Calculated properties

When substitutional Na on the Ga site in β-gallium(III) oxide (6-fold O-coordinated Ga site, mean distance 2.00 Å, total magnetic moment 2 μB for q = +2 and 1 μB for q = +1) is calculated with hybrid DFT (HSE06) (remark: the host also self-traps holes; such barriers missed their lab check, and real ones can be far lower), the classical hole capture barrier at charge +1 from the configuration coordinate diagram is 0.06 eV and the hole capture barrier from Marcus theory (initial charge state +1) is 0.07 eV.
We ran hybrid DFT (HSE06) on a defect pair of a substitutional Ga dopant and a substitutional Ga dopant in diamond cubic silicon (Fd-3m, no. 227) (total magnetization (μB): 1 for q = -1, 0 for q = -2) (remark: the pair isn't bound at some charges; such barriers missed their lab check, and real ones can be far lower) and found that its classical electron capture barrier at charge -1 from the configuration coordinate diagram is 0.00 eV, its Marcus activation energy for electron capture by the defect in charge state -1 is 0.00 eV and its hole capture barrier from Marcus theory (initial charge state -2) is 0.54 eV.
We ran DFT (r2SCAN) on substitutional N on the O site in ordered Hf0.5Zr0.5O2 (Pc, no. 7) (on the O sublattice with 2 Hf and 2 Zr neighbours, average bond length 2.19 Å, total magnetization 0 μB for q = +5 and 1 μB for q = +4, in a metastable structure at q = +5) (remark: it has rearranged away from the named sites; one charge is never the lowest (negative U); an unsure charge correction; one charge would lose its carrier to a band; a lower structure may be missing; the host also self-traps holes; such barriers missed their lab check, and real ones can be far lower) and found that its classical hole capture barrier at charge +4 from the configuration coordinate diagram is 0.47 eV.
We ran DFT (r2SCAN) on a defect pair of H at an interstitial site and substitutional Ti on the Al site in wurtzite aluminum nitride (spin state with total moment 0 μB for defect charge +2 and 1 μB for defect charge +1, metastable form of the defect at charge +2) (remark: one charge is never the lowest (negative U); the pair isn't bound at some charges; from an extrapolated curve; such barriers missed their lab check, and real ones can be far lower) and found that its classical electron capture barrier at charge +2 from the configuration coordinate diagram is 1.20 eV.
When an Al self-interstitial in alpha-aluminum oxide (R-3c, no. 167) (total magnetization (μB): 1 for q = +2, 0 for q = +1) is calculated with DFT (r2SCAN) (remark: one charge is never the lowest (negative U); such barriers missed their lab check, and real ones can be far lower), the classical electron capture barrier at charge +2 from the configuration coordinate diagram is 0.00 eV, the Marcus activation energy for electron capture by the defect in charge state +2 is 0.00 eV, the classical hole capture barrier at charge +1 from the configuration coordinate diagram is 2.34 eV and the hole capture barrier from Marcus theory (initial charge state +1) is 2.17 eV.
When a defect pair of substitutional Ta on the Hf site and substitutional N on the O site in monoclinic hafnia (P21/c, no. 14) (on O bonded to 3 Hf at 2.08 Å on average, magnetization 1 μB per cell at charge +3 and 0 μB per cell at charge +2, not the lowest-energy form at charge +2) is calculated with HISS (remark: one charge is never the lowest (negative U); the pair isn't bound at some charges; such barriers missed their lab check, and real ones can be far lower), the classical electron capture barrier at charge +3 from the configuration coordinate diagram is 1.76 eV and the Marcus activation energy for electron capture by the defect in charge state +3 is 1.40 eV.
When substitutional C on the O site in wurtzite zinc(II) oxide (total magnetization (μB): 0 for q = +4, 1 for q = +3) is calculated with HISS (remark: the same atoms are lower as another defect; one charge is never the lowest (negative U); an unsure charge correction; from an extrapolated curve; such barriers missed their lab check, and real ones can be far lower), the classical electron capture barrier at charge +4 from the configuration coordinate diagram is 0.04 eV, the Marcus activation energy for electron capture by the defect in charge state +4 is 0.01 eV and the hole capture barrier from Marcus theory (initial charge state +3) is 0.09 eV.
We ran hybrid DFT (HSE06) on B on Ge's site next to a vacancy of Ge in zinc-blende SiGe (F-43m) (an ordered alloy, net spin 1 μB at charge 0 and 0 μB at charge -1) (remark: the same atoms are lower as another defect; the spin is unsure; a lower electronic state was found; from an extrapolated curve; such barriers missed their lab check, and real ones can be far lower) and found that its classical hole capture barrier at charge -1 from the configuration coordinate diagram is 0.00 eV and its hole capture barrier from Marcus theory (initial charge state -1) is 0.01 eV.
We ran HISS on a defect pair of substitutional Sn on the Si site and substitutional Ge on the Si site in low quartz (silicon dioxide) (total magnetization (μB): 1 for q = -1, 0 for q = -2) (remark: the same atoms are lower as another defect; such barriers missed their lab check, and real ones can be far lower) and found that its classical electron capture barrier at charge -1 from the configuration coordinate diagram is 0.00 eV and its Marcus activation energy for electron capture by the defect in charge state -1 is 0.00 eV.
When a defect pair of substitutional Mn on the Ga site and substitutional F on the N site in hexagonal gallium(III) nitride (total magnetization (μB): 4 for q = +2, 5 for q = +1) is calculated with HISS (remark: such barriers missed their lab check, and real ones can be far lower), the classical electron capture barrier at charge +2 from the configuration coordinate diagram is 1.63 eV, the Marcus activation energy for electron capture by the defect in charge state +2 is 1.89 eV and the hole capture barrier from Marcus theory (initial charge state +1) is 0.00 eV.
We ran DFT (r2SCAN) on substitutional N on the O site in rock-salt magnesia (total magnetization (μB): 2 for q = +1, 1 for q = 0) (remark: from an extrapolated curve; such barriers missed their lab check, and real ones can be far lower) and found that its classical hole capture barrier at charge 0 from the configuration coordinate diagram is 0.06 eV and its hole capture barrier from Marcus theory (initial charge state 0) is 0.07 eV.
When F on C's site in 3C-SiC (F-43m) (net spin 0 μB at charge +3 and 1 μB at charge +2) is calculated with HISS (remark: such barriers missed their lab check, and real ones can be far lower), the classical electron capture barrier at charge +3 from the configuration coordinate diagram is 2.13 eV, the Marcus activation energy for electron capture by the defect in charge state +3 is 1.31 eV, the classical hole capture barrier at charge +2 from the configuration coordinate diagram is 1.49 eV and the hole capture barrier from Marcus theory (initial charge state +2) is 2.37 eV.
When substitutional Ti on the Zr site in monoclinic zirconium dioxide (P21/c, no. 14) (total magnetization (μB): 1 for q = +1, 0 for q = 0) is calculated with DD-r2SCAN (remark: the same atoms are lower as another defect; the host also self-traps holes; from an extrapolated curve; such barriers missed their lab check, and real ones can be far lower), the classical hole capture barrier at charge 0 from the configuration coordinate diagram is 0.03 eV and the hole capture barrier from Marcus theory (initial charge state 0) is 0.03 eV.
When a substitutional Pd dopant in diamond-cubic germanium (Fd-3m, no. 227) (total magnetization (μB): 0 for q = 0, 1 for q = -1) is calculated with hybrid DFT (HSE06) (remark: the spin is unsure; the carrier changes its orbital on the way; from an extrapolated curve; such barriers missed their lab check, and real ones can be far lower), the classical electron capture barrier at charge 0 from the configuration coordinate diagram is 0.26 eV.
When a defect pair of F at an interstitial site and F at an interstitial site in IGZO (P2/m, no. 10) (no cation disorder, net spin moment 1 μB in charge state -1 and 0 μB in charge state -2, charge state -2 being a metastable configuration) is calculated with DFT (r2SCAN) (remark: one charge is never the lowest (negative U); such barriers missed their lab check, and real ones can be far lower), the classical electron capture barrier at charge -1 from the configuration coordinate diagram is 0.01 eV, the Marcus activation energy for electron capture by the defect in charge state -1 is 0.00 eV and the hole capture barrier from Marcus theory (initial charge state -2) is 0.02 eV.
We ran HISS on substitutional Te on the O site in bixbyite indium(III) oxide (total magnetization (μB): 0 for q = +4, 1 for q = +3) (remark: it has rearranged away from the named sites; one charge is never the lowest (negative U); the host also self-traps holes; such barriers missed their lab check, and real ones can be far lower) and found that its classical hole capture barrier at charge +3 from the configuration coordinate diagram is 0.37 eV.